Computed values

Task: estimate the r2SCAN+rVV10 result for BiP2O6F (P2_1/c).
Answer: average volume per atom 13.6 Å^3/atom

Q: What does r2SCAN+rVV10 give for NbSe (P2_1/m) (no spin)?
A: The average volume per atom is 19.9 Å^3/atom.